Calculated properties

r2SCAN run on single N-for-O substitution in an amorphous oxide with cation composition In:Ga:Zn = 3:1:1 (remark: a learned potential made the glass; not checked against measurements, and a related check on crystals missed; a single hole may be bound too weakly) finished: SD of the (+1/0) CTL over sites = 0.30 eV, SD of the (0/-1) CTL over sites = 0.36 eV, site-to-site spread (1σ) in the (+1/0) defect level position above Ev = 0.27 eV, site-to-site spread (1σ) in the (0/-1) defect level position above Ev = 0.34 eV
r2SCAN+rVV10 run on free-standing (010) slab of nonpolar orthorhombic (Pbcn) Hf₀.₅Zr₀.₅O₂ with 6 cation layers, indices in the a, b, c = 4.9, 5.7, 5.2 Å setting, Hf/Zr alternating plane by plane, adsorbate-free (remark: not checked against measurements) finished: effective CN in cation plane 1, counted from the surface of higher vacuum energy = 4.7, effective CN in cation plane 2, counted from the surface of higher vacuum energy = 5.7, effective CN in cation plane 3, counted from the surface of higher vacuum energy = 5.8, effective CN in cation plane 4, counted from the surface of higher vacuum energy = 5.8, effective CN in cation plane 5, counted from the surface of higher vacuum energy = 5.7, effective CN in cation plane 6, counted from the surface of higher vacuum energy = 4.7
ωB97M-V//ωB97X-D3(BJ) run on gaseous In(CF3), name: (trifluoromethyl)indium finished: indium 5s content of the orbital vacated by vertical electron removal = 26 %, indium 5p content of the orbital vacated by vertical electron removal = 23 %, fluorine 2p content of the orbital vacated by vertical electron removal = 18 %, carbon 2p content of the orbital vacated by vertical electron removal = 17 %, carbon 2s content of the orbital vacated by vertical electron removal = 11 %, vacated-MO fraction outside the free atoms' occupied AO shells (vertical ionization) = 6 %
r2SCAN+rVV10//PBE0-D3(BJ) run on the gas-phase reaction PtCl2(CO)2 → PtCl(CO)2 + Cl (remark: not checked against measurements) finished: ΔH_298K of reaction = 328.1 kJ/mol
PBEsol on rescaled r2SCAN geometries run on AlRh in Pm3̄m, freestanding 1.8 nm (111) film, 21 atomic planes thick, aluminum outermost on each side finished: N(EF) = 0.306 states/(eV atom)
ωB97M-V//ωB97X-D3(BJ) run on gas-phase dissociative ionization e⁻ + Se(iPr) → Se + iPr⁺ + 2 e⁻ (remark: not checked against measurements) finished: thermodynamic threshold (T = 0 K) = 9.77 eV
r2SCAN+rVV10 run on (101) face of alpha-cristobalite SiO₂ carrying 4.9 hydroxyls per square nanometre as single silanols, surface O atom (bonded to H and Si, and to Hf of the adsorbate; level with the adsorbate-free surface's top heavy atom) beside the adsorbed product of the step O-HfCl2(OH)* + H2O → O-HfCl(OH)2* + HCl (earlier: HfCl4 binds at O-H and loses Cl as HCl, then H2O replaces the grafted group's Cl with OH, releasing HCl), surface concentration Γ = 0.61 nm⁻² (remark: the product may have lower forms) finished: oxygen–hydrogen bond length = 0.97 Å, oxygen–silicon bond length = 1.67 Å, interatomic distance of the O-Hf bond (substrate to adsorbate) = 2.36 Å
HSE06 on r2SCAN+rVV10 geometries run on tetragonal (P42/nmc) HfO₂:Co with Co at a cation-site fraction of 6.25% and compensating V_O at an O-site fraction of 3.12%, fully relaxed Hf₃₀Co₂O₆₂ supercell, one special quasi-random structure (remark: not checked against measurements; the tetragonal cell is distorted, and is tetragonal only on average) finished: top of the occupied states relative to that of the polar Pca2_1 phase, anion-aligned = 0.12 eV, lowest unoccupied level relative to that of the polar Pca21 phase, aligned at the anions = 0.69 eV
transition-state theory on r2SCAN+rVV10 run on clean Mo(110), reaction MoO2Cl2 → MoO2Cl* + Cl* at a full inhibitor layer of butanal (bound by butanal → C4H7O* + ½ H2; 5.9 per nm²), less one molecule per cell,, at a gas pressure of 10 Pa, in a 1.54 nm² simulation cell (remark: not checked against measurements; from a constrained structure, not a true saddle; the adsorbed precursor is ionized, so this holds only at about one per cell; the top may be a constrained point on the way into the layer; with estimated vibrations) finished: log10 A (s⁻¹), reaction from the adsorbed state, 400 °C = 11.8, log10 of the forward rate constant from the adsorbed state (s⁻¹) at 400 °C = 12.3
RPBE//rev-vdW-DF2 run on the reaction CH3C(O)NC* → CH3* + CNCO* on Co(0001) (remark: not checked against measurements) finished: ΔEr (each adsorbed species calculated separately) = 0.65 eV
r2SCAN+rVV10 run on P21/c-phase ZrO₂ with 6.25% of cation sites La, 6.25% of cation sites Al and 3.12% of O sites vacant to compensate charge, fully relaxed Zr₂₈La₂Al₂O₆₂ supercell, one special quasi-random structure (remark: not checked against measurements) finished: ⟨ε∞⟩ = 4.76
r2SCAN run on amorphous InGaZnO4 (cooled at 270 K/ps), 10 non-hydroxyl O atoms (those within 4 Å of the defect) at interstitial H (charge -1; as a hydroxyl; nearest metals Zn at 2.6 Å, Zn at 2.7 Å, Zn at 2.8 Å, In at 2.9 Å and In at 3.3 Å) (remark: not checked against measurements; a learned potential made the glass; metals trap two of the electrons, and in HSE06 such forms are almost never as stable as charge +1; includes a lasting rearrangement of the glass; without the cell's charged background, about 0.2 eV higher per unit of positive charge) finished: mean O 1s binding energy shift in the initial-state approximation, relative to the same atoms without the defect = -0.08 eV
scalar-relativistic LDA run on pair of neutral Al and Re atoms in vacuum, lowest unrestricted SCF solution located (remark: unlike r2SCAN's) finished: net number of unpaired electrons at 1.5 Å = 2
r2SCAN ΔSCF on r2SCAN+rVV10 geometries run on OH-terminated m-HfO₂(1̄11) (terminal OH: 2.3 nm⁻², bridging OH: 2.3 nm⁻²), O atom (in C2F3O2; bonded to C, and to Hf of the surface; one of 2 alike) of the adsorbed product of the step OH* + CF3COOH → O2CCF3* + H2O, surface concentration Γ = 0.76 nm⁻² (remark: not checked against measurements; the product may have lower forms) finished: O 1s XPS chemical shift referenced to the O atom bonded to C in the free CF₃COOH molecule = -1.82 eV, O 1s initial-state shift vs. C-bound O in CF₃COOH(g) = 0.07 eV, O 1s final-state shift (screening part only) vs. C-bonded O in CF₃COOH(g) = -1.89 eV
r2SCAN molecular dynamics run on bare Pt(111), one impact of a neutral 4 eV Xe atom, incident at 45° from the normal, on a line that passes 1.31 Å from Pt at the top and 1.61 Å from Pt at the top, slab at 0 K, at the moment of the greatest force on the projectile (remark: one trajectory, not a mean) finished: F_net on the projectile = 4.0 eV/Å, distance between the projectile and the nearest Pt atom = 2.47 Å, instantaneous penetration depth of the projectile from the topmost host atom (negative above it) = -1.98 Å, projectile kinetic energy = 2.07 eV
r2SCAN+rVV10 run on O2 on S's site in free-standing monolayer 1T-PtS2 (remark: such values missed their lab check) finished: donor level (0/+) above Ev = -0.28 eV, donor level (0/+) below Ec = 2.34 eV, (+1/0) charge transition level relative to the vacuum level = -6.96 eV, acceptor level (-/0) above Ev = 2.33 eV, acceptor level (-/0) below Ec = -0.27 eV, (0/-1) charge transition level relative to the vacuum level = -4.35 eV